{"formula": "CrMo2Co5", "sg": "Cmmm", "xc": "PET-OMat-S (machine-learned potential)", "compression modulus [GPa]": 226}
{"formula": "Ta3NbAu2", "sg": "Fmm2", "xc": "PBEsol", "mean density of states in a window of roughly ±0.4 eV centred on EF [states/eV per atom]": 0.857, "energy of mixing ΔE_mix (reference states: Nb2Au and Ta2Au, both in space group I4/mcm) [meV/atom]": -0.839}
{"formula": "Li2PtH6", "sg": "Fm-3m", "case": "Ga on the Pt site (Ga_Pt), 1 in every 8 substituted", "xc": "r2SCAN", "calculated max. energy gap near EF [eV]": 1.310, "calculated energy gap between occupied and unoccupied states [eV]": 0.000}
{"formula": "MgIrP", "sg": "P21/c", "case": "(010) surface, 7.7 Å film", "xc": "LDA", "remark": "doubtful: it includes the strain energy of another functional's geometry", "surface energy γ [J m-2]": 1.77}
{"formula": "Hf5In3", "sg": "Cmmm", "case": "neutral Hf vacancy (V_Hf) (site 3 of 3), 32-atom simulation cell", "xc": "PBEsol", "mean density of states in a window of roughly ±0.4 eV centred on EF [states/eV per atom]": 0.849}
{"formula": "Sc6IrAs2", "sg": "P-62m", "case": "(10-10) surface, 19.0 Å film", "xc": "HSE06", "mean density of states in a window of roughly ±0.2 eV centred on EF [states/eV per atom]": 0.680}
{"formula": "B2 RhGa", "sg": "Pm-3m", "case": "neutral antisite Rh on the Ga sublattice (Rh_Ga), 32-atom cell, Rh-rich growth conditions", "xc": "PBEsol", "energy of formation [eV]": 0.27}
{"formula": "(110)-oriented Ni4Cu surface", "sg": "I4/m", "case": "film thickness 3.9 Å", "xc": "PBEsol", "mean density of states in a window of roughly ±0.2 eV centred on EF [states/eV per atom]": 1.882, "spin polarization ratio near the Fermi energy [%]": -77.49, "largest atomic spin magnetic moment [μ_B]": 0.742}